{"compound": "La1 O2 Se1 Ti1", "space_group": "P4/mmm, no. 123", "method": "PBEsol", "electronic density of states near the Fermi level (within about 0.2 eV) [states/eV per atom]": 0.367}
{"compound": "Fe3 Mn1", "space_group": "C2/m, no. 12", "method": "PBE", "remark": "doubtful", "electronic density of states near the Fermi level (within about 0.2 eV) [states/eV per atom]": 1.345, "average electron speed at the Fermi level [10⁵ m/s]": 2.478, "electron spin polarization in an energy window around EF [%]": 11.42, "maximum site-projected spin moment [μB]": 1.858}
{"compound": "Cs2TaPAs", "space_group": "Immm", "method": "r2SCAN", "remark": "doubtful", "electronic density of states near the Fermi level (within about 0.2 eV) [states/eV per atom]": 0.662}
{"compound": "Mo1 Re1 S4", "system": "sheet", "method": "r²SCAN+SOC", "electronic density of states near the Fermi level (within about 0.2 eV) [states/eV per atom]": 0.555}
{"compound": "Al6 Ru3 Ti1", "space_group": "Amm2, no. 38", "system": "+2% biaxial strain in the (010) plane", "method": "r²SCAN+rVV10", "electronic density of states near the Fermi level (within about 0.2 eV) [states/eV per atom]": 0.361}
{"compound": "C1 N4 Ta2 W3", "space_group": "P-6m2, no. 187", "system": "+1% biaxial strain in the (11-20) plane", "method": "r2SCAN", "electronic density of states near the Fermi level (within about 0.2 eV) [states/eV per atom]": 0.358, "E(ε) − E(0) [meV atom⁻¹]": 5.069, "average in-plane normal stress (+ tensile, − compressive) [GPa]": 7.726}
{"compound": "Nb1 O4 V1", "space_group": "P-4m2, no. 115", "system": "on the lattice of ScNbO4", "method": "LDA", "electronic density of states near the Fermi level (within about 0.2 eV) [states/eV per atom]": 0.451, "electron spin polarization in an energy window around EF [%]": 85.72, "maximum site-projected spin moment [μB]": 1.511}
{"compound": "ScAg2In", "space_group": "Fm-3m", "method": "r2SCAN", "electronic density of states near the Fermi level (within about 0.2 eV) [states/eV per atom]": 0.377, "average electron speed at the Fermi level [10⁵ m/s]": 6.435}
{"compound": "Ru2 Ta1 Ti1", "space_group": "P4/mmm, no. 123", "method": "PBEsol", "electronic density of states near the Fermi level (within about 0.2 eV) [states/eV per atom]": 0.776, "average electron speed at the Fermi level [10⁵ m/s]": 3.300, "Voigt–Reuss–Hill shear modulus [GPa]": 83.48, "Hill-averaged Young's modulus [GPa]": 225.4, "stiffness matrix element C11 [GPa]": 367.3, "stiffness matrix element C12 [GPa]": 156.6}
{"compound": "Cu1 Ge1 Sb2 Te5", "space_group": "P3m1, no. 156", "system": "-1.5% uniaxial strain along [1-100]", "method": "rev-vdW-DF2", "electronic density of states near the Fermi level (within about 0.2 eV) [states/eV per atom]": 0.456, "E(ε) − E(0) [meV atom⁻¹]": 0.746, "uniaxial stress σ (positive in tension) [GPa]": -0.661}
{"compound": "Mo1 Nb1 Ru2", "space_group": "P4mm, no. 99", "method": "PW91", "electronic density of states near the Fermi level (within about 0.2 eV) [states/eV per atom]": 1.135, "average electron speed at the Fermi level [10⁵ m/s]": 2.876}
{"compound": "Al5 Ni2", "space_group": "I4/mmm, no. 139", "system": "+1.2% uniaxial strain along [110]", "method": "r²SCAN+rVV10", "electronic density of states near the Fermi level (within about 0.2 eV) [states/eV per atom]": 0.303}
{"compound": "Cu6 Ge1 Zn1", "space_group": "P-6m2, no. 187", "system": "-1.6% biaxial strain in the (0001) plane", "method": "PBEsol", "electronic density of states near the Fermi level (within about 0.2 eV) [states/eV per atom]": 0.290, "E(ε) − E(0) [meV atom⁻¹]": 6.055, "average in-plane normal stress (+ tensile, − compressive) [GPa]": -5.111}
{"compound": "Ge1 Ni4 Si3", "space_group": "Pm, no. 6", "method": "LDA", "electronic density of states near the Fermi level (within about 0.2 eV) [states/eV per atom]": 0.275}
{"compound": "Ag3 Co1", "space_group": "Pmm2, no. 25", "method": "PW91", "electronic density of states near the Fermi level (within about 0.2 eV) [states/eV per atom]": 0.954, "average electron speed at the Fermi level [10⁵ m/s]": 2.644, "electron spin polarization in an energy window around EF [%]": -72.66, "maximum site-projected spin moment [μB]": 1.797}
{"compound": "WSe3", "space_group": "P4/nmm", "method": "PBEsol", "remark": "doubtful", "electronic density of states near the Fermi level (within about 0.2 eV) [states/eV per atom]": 0.308}